Computed values

r2SCAN predicts that TiNbMoSi6 in P2, no. 3 has a room-temperature resistivity of 32 μΩ cm.

PBEsol gives AlGaTe3 in Cc, no. 9 (remark: doubtful) a static k value of 13.

LDA predicts that Ni3Sn in Pm-3m (on the lattice of Ni3Ga) has a magnetization M of 0.0 μB per atom.

PBEsol gives NbCo5 in Cmmm an E_form of -0.1 eV atom⁻¹.

r2SCAN gives KNa2Au3SbAs in R3m, no. 160 (remark: without LO-TO splitting) a maximum zone-center phonon frequency (no LO-TO splitting) of 222 1/cm.

PET-OMat-S (machine-learned potential) predicts that Mg2AgZn3 in R-3m, no. 166 has an E_form of -0.2 eV atom⁻¹.

PBEsol predicts that Ba3SrZn2As2Sb2 in Pm, no. 6 has a transverse acoustic velocity vT in polycrystalline form of 1.611 km s⁻¹ and an elastic-constant Debye temperature TD of 167.3 K.

PBEsol predicts that Hf2NbBi in P4/mmm, no. 123 has a bulk modulus K of 126 GPa.